DFT results

A neutral Sc monovacancy (VSc) (12-fold site) in monoclinic Sc$_5$NCl$_8$ (No. 12) (supercell size: 28 atoms) was studied in r2SCAN, where its largest atomic shift in the host crystal equals 0.251 Å.

A neutral Hf self-interstitial (Hf$_\text{i}$) in monoclinic In$_2$HfSe$_3$ (No. 11) (supercell size: 48 atoms) was studied in rVV10, where its largest atomic shift in the host crystal equals 1.280 Å.

Within r2SCAN, a neutral Ca self-interstitial (Ca$_\text{i}$) in tetragonal Ca$_2$AgGa$_3$Al$_4$ (No. 115) (supercell size: 30 atoms) is found to have a largest atomic shift in the host crystal of 1.240 Å.

Within r2SCAN, a neutral Ga monovacancy (VGa) (site 2 of 3) in trigonal Ga$_3$BN$_2$P$_2$ (No. 156) (supercell size: 32 atoms) is found to have a largest atomic shift in the host crystal of 0.430 Å.

A neutral Te interstitial in Ti2Pt2Se5Te3 (P3m1) (36-atom cell) was studied in rVV10, where its largest atomic shift in the host crystal equals 0.619 Å.

Within r2SCAN+rVV10, a neutral W self-interstitial (W$_\text{i}$) in orthorhombic ordered WS$_{0.5}$Se$_{1.5}$ (No. 44) (supercell size: 24 atoms) (remark: doubtful: the cells may differ in a second way, such as a distortion that only some of them made, so their differences needn't come from the stated change) is found to have a largest atomic shift in the host crystal of 0.930 Å.

Within r2SCAN, a neutral Cu interstitial in LaCu2Ga3 (P6/mmm) (36-atom cell) is found to have a largest atomic shift in the host crystal of 0.451 Å.

A neutral C self-interstitial (C$_\text{i}$) in rhombohedral ordered Ge$_{3.5}$Si$_{2.5}$C (No. 160) (supercell size: 42 atoms) was studied in r2SCAN, where its largest atomic shift in the host crystal equals 0.642 Å.

A neutral H interstitial in CoPd9Cu2 (P4/mmm) (48-atom cell) was studied in r2SCAN (remark: not the ground state), where its largest atomic shift in the host crystal equals 0.029 Å.

A neutral In self-interstitial (In$_\text{i}$) in hexagonal RaIn$_2$P$_2$ (No. 194) (supercell size: 30 atoms) was studied in r2SCAN, where its largest atomic shift in the host crystal equals 0.200 Å.

Neutral H at an interstitial site (H$_\text{i}$) in rhombohedral Ti$_5$C$_3$P$_2$ (No. 166) (supercell size: 40 atoms) was studied in r2SCAN, where its largest atomic shift in the host crystal equals 0.116 Å.

Within r2SCAN, neutral N at an interstitial site (N$_\text{i}$) in tetragonal Ti$_3$Si$_2$ (No. 127) (supercell size: 30 atoms) is found to have a largest atomic shift in the host crystal of 0.214 Å.

Within r2SCAN, a neutral Y self-interstitial (Y$_\text{i}$) in monoclinic YScFe$_2$CGe$_2$ (No. 8) (supercell size: 28 atoms) is found to have a largest atomic shift in the host crystal of 2.985 Å.

A neutral H interstitial in PbAl2TiO6 (C2/c) (40-atom cell) was studied in HSE06, where its largest atomic shift in the host crystal equals 0.751 Å.

Within r2SCAN, neutral H at an interstitial site (H$_\text{i}$) in tetragonal YPt$_9$Ga$_2$ (No. 123) (supercell size: 24 atoms) is found to have a largest atomic shift in the host crystal of 0.207 Å.

A neutral W interstitial in WTi2SnS8 (C2/m) (36-atom cell) was studied in r2SCAN, where its largest atomic shift in the host crystal equals 1.297 Å.

Within r2SCAN, neutral Li at an interstitial site (Li$_\text{i}$) in monoclinic lutetia (supercell size: 30 atoms) is found to have a largest atomic shift in the host crystal of 0.166 Å.

Within r2SCAN, a neutral O self-interstitial (O$_\text{i}$) in orthorhombic Sr$_4$TiCoO$_8$ (No. 65) (supercell size: 28 atoms) is found to have a largest atomic shift in the host crystal of 1.053 Å.

A neutral Al interstitial in YAlSn2 (P4/mmm) (32-atom cell) was studied in r2SCAN, where its largest atomic shift in the host crystal equals 0.463 Å.

Within r2SCAN, neutral H at an interstitial site (H$_\text{i}$) in trigonal ordered Cs$_{0.5}$Rb$_{0.5}$Cd$_{0.5}$Hg$_{0.5}$Sb (No. 156) (supercell size: 24 atoms) is found to have a largest atomic shift in the host crystal of 0.181 Å.

A neutral In self-interstitial (In$_\text{i}$) in tetragonal Au$_9$AgIn$_2$ (No. 123) (supercell size: 24 atoms) was studied in r2SCAN, where its largest atomic shift in the host crystal equals 1.317 Å.

Within r2SCAN, a neutral O interstitial in Ba2La4Sb3O2 (I4/mmm) (33-atom cell) is found to have a largest atomic shift in the host crystal of 0.392 Å.

Within r2SCAN, neutral Ca on the As site (CaAs) in hexagonal Ca$_3$AsP$_2$ (No. 189) (supercell size: 36 atoms) is found to have a largest atomic shift in the host crystal of 0.352 Å.

Neutral C at an interstitial site (C$_\text{i}$) in cubic Sc$_2$AgGa (No. 225) (supercell size: 32 atoms) was studied in r2SCAN, where its largest atomic shift in the host crystal equals 0.478 Å.

Neutral Cr on the B site (CrB) in tetragonal Cr$_3$B$_2$ (No. 127) (supercell size: 30 atoms) was studied in r2SCAN, where its largest atomic shift in the host crystal equals 0.152 Å.

A neutral Se self-interstitial (Se$_\text{i}$) in triclinic ZrSe$_2$Br$_2$ (No. 2) (supercell size: 30 atoms) was studied in r2SCAN+D3(BJ), where its largest atomic shift in the host crystal equals 1.658 Å.

Within r2SCAN, a neutral H interstitial in Ba2SrAg (R3m) (28-atom cell) is found to have a largest atomic shift in the host crystal of 0.206 Å.

A neutral Ge self-interstitial (Ge$_\text{i}$) in orthorhombic ScGe (scandium monogermanide) (No. 62) (supercell size: 32 atoms) was studied in r2SCAN, where its largest atomic shift in the host crystal equals 0.501 Å.

A neutral W monovacancy (VW) in tetragonal Nb$_5$W$_2$ (No. 139) (supercell size: 35 atoms) was studied in r2SCAN, where its largest atomic shift in the host crystal equals 0.075 Å.

Within r2SCAN+D3(BJ), a neutral Sc interstitial in MgSc2Br6 (C2/m) (27-atom cell) is found to have a largest atomic shift in the host crystal of 0.219 Å.

Within r2SCAN, a neutral Li interstitial in MgLu2TiO6 (P21/c) (40-atom cell) is found to have a largest atomic shift in the host crystal of 0.290 Å.

Within r2SCAN, neutral F at an interstitial site (F$_\text{i}$) in trigonal MgHgZnSe$_3$ (No. 156) (supercell size: 24 atoms) is found to have a largest atomic shift in the host crystal of 0.494 Å.